optB88-vdW gives CsFe2SiAs (I4mm, tetragonal) (FM) a density of states within about 0.4 eV of the Fermi energy of 0.805 states/eV per atom, a spin polarization near the Fermi level of -63.67 % and a largest local spin magnetic moment μ_spin of 1.324 Bohr magnetons. r2SCAN+rVV10 predicts that Mo2Se3Te (Imm2) (remark: doubtful: it includes the strain energy of another functional's geometry) has a ΔE_f of -0.62 eV atom⁻¹. GGA-PBE gives GaAlSb2 (P3m1, trigonal) (remark: doubtful: the gap is so narrow that the bands may be inverted) a m_h* (harmonic average over directions) of 0.053 m₀. LAK predicts that Ag2In (Cm, monoclinic) ((001) plane strained biaxially by +2.4%, remaining dimensions unchanged) has a computed E_gap of 0.00 eV.